DFT results

crystal & symmetry & system & method & remark & result \\
\hline
the intermediate in the aqueous oxidation of the Si-Ge bond of Si(GeH3)(OH)2-GeH3 (a cluster model of SiGe) by HO2⁻ & - & 6 further explicit waters, etchant at 1 mol/L, multistep oxidation; at this point: adduct & ωB97M-V/SMD//B3LYP-D4 & - & Si(central)–Ge(leaving) Wiberg index 0.81; IAO partial charge of the central Si 1.27 e; partial charge on the leaving germanium from intrinsic atomic orbital analysis 0.10 e \\
P out-diffusion at the Cu(100) surface & - & 1.7 P·nm⁻², most stable 2.15–4.3 Å subsurface site → most stable surface site & r2SCAN+rVV10 + harmonic transition-state theory on rescaled rev-vdW-DF2 geometries and vibrations & not checked against measurements; the saddle leads to a state with a displaced host atom & log₁₀(k/s⁻¹) at 200 °C 10.4; log₁₀(k/s⁻¹) at 300 °C 10.8; log₁₀(k/s⁻¹) at 400 °C 11.1 \\
wurtzite CdSe & P63mc & Nb on Cd's site & DFT-HSE06 & a further charge may be stable & q_min (lowest stable charge state) 0.00 e \\
otherwise clean Ge(001)-2×1 & - & reaction CH3* → CH2* + H* (decomposition of an adsorbed fragment; the group's H moves to a surface Ge atom that is bonded to its site, and its C atom bonds to a surface Ge atom that is bonded to its site) at neighbouring atoms of two dimers in one row (Ge-CH3 and Ge-H), 2.56 nm² cell & r2SCAN+rVV10 & - & d(H-Ge) of the new bond, product 1.55 Å; d(C-Ge) of the new bond, product 2.02 Å \\
Cl:CdSe in the wurtzite (P6₃mc) structure at [Cl] = 4.9×10²⁰ cm⁻³, i.e. 2.78% of the Se sites & - & periodically arranged neutral impurities, cell dimensions from r2SCAN+rVV10 for the undoped crystal, no spin-orbit interaction & TASK on r2SCAN geometries & not checked against measurements & E_F − E_CBM of the pure host at equal electron concentration with a homogeneous compensating background charge 0.964 eV \\
hydroxylated m-ZrO2(-111) surface at a bridging OH coverage of 4.5 nm⁻² & - & band of the Zr-O stretch of O bonded to Hf and Zr (mixed with the symmetric Hf-O stretch of O bonded to Hf and Zr; the higher in wavenumber of 2 such; one mode per cell) at the reacting site after the step O-H* + O-HfCl3* → (O)2HfCl2* + HCl (earlier: HfCl4 binds at O-H and loses Cl as HCl), cell area 1.3 nm² & rev-vdW-DF2 & not checked against measurements; the product may have lower forms & absolute IR intensity A per cell (E-field perpendicular to the surface) 150 km/mol \\
amorphous Ga-Zn oxide (Ga:Zn = 2:1) & - & Ga atom (bonded to 4 O; 3.52 Å from the defect) at an O vacancy (charge 0; the missing O was bonded to 2 Ga and 2 Zn; nearest metals Zn at 1.6 Å, Zn at 1.6 Å, Ga at 1.9 Å, Ga at 2.5 Å and Ga at 3.5 Å) & DFT-r2SCAN & not checked against measurements; a learned potential made the glass; with the core hole its sign may differ & initial-state gallium 1s core-electron binding energy minus its mean value in the film without defects -0.08 eV; Ga 1s BE shift (initial state only, same atom, defective minus pristine) 0.15 eV \\
Si(110), with one H on each top Si atom & - & etch step (*Si)SiF3 + HCl(g) → *SiH + SiClF3(g) (HCl breaking the last Si-Si back bond; once the site has reacted with 2 HF), 1.25 nm² cell & HSE06-D3(BJ)//r2SCAN+rVV10 with a ωB97M-V cluster correction & not checked against measurements; may include the relief of strain in an etched pit & overall reaction energy (isolated reactants to isolated products) -2.05 eV; ΔE (separated reactants → adsorbed products) -2.34 eV; desorption energy E_des of the volatile product 0.30 eV \\
hydroxylated rutile-phase SnO2(110) bearing 4.7 terminal and 4.7 bridging OH groups per nm² & - & reaction O-H* + SnH4 → O-SnH3* + H2 (first ligand exchange), 1.29 nm² surface cell & r2SCAN+rVV10 & not checked against measurements; sensitive to the slab's thickness & energy of adsorption before reaction, with negative values for bound states -0.30 eV; reaction energy ΔE, separated reactants → separated products -0.19 eV; E(separated products, best site found) − E(separated reactants) -0.37 eV; ΔE_rxn from the separated reactants to the adsorbed products, prior to desorption -0.27 eV; desorption energy E_des (gaseous product) 0.08 eV \\
hydroxylated (-111) surface of monoclinic HfO2 with 2.3 terminal OH/nm² and 2.3 bridging OH/nm² & - & band of the symmetric Hf-O stretch of OH bonded to two Hf (one mode per cell) at the reacting site after the step O-H* + MoOCl4 → O-MoOCl3* + HCl, cell area 1.3 nm² & rev-vdW-DF2 & other bonds also changed, which the equation doesn't show; the product may have lower forms & average bond length for the stretching mode 2.126 Å \\
the reaction SiH3Cl* → SiH3* + Cl* on Si-terminated Mo3Si(110) precovered with 7.4 Br per nm² & - & 1.35 nm² cell & harmonic transition-state theory on optB88-vdW//rev-vdW-DF2 & the same calculation in rev-vdW-DF2 missed its lab check on clean surfaces' barriers; the layer rearranges into a higher form than its reference, and a lower one may exist; an adsorbed state may be short-lived & log10 of the site-normalized backward rate constant in s⁻¹ at unit coverages, 300 °C 12.0 \\
CH2CCH2 on nickel-terminated δ-Ni2Si(100) (axes b < a < c) with a pre-existing SiCl coverage of 8.6 per nm² & - & surface cell area 1.05 nm² & optB88-vdW//rev-vdW-DF2 & the same calculation in rev-vdW-DF2 missed its lab check on clean surfaces; the layer has a lower arrangement that the search missed & adsorption energy (negative values indicate binding) -0.32 eV \\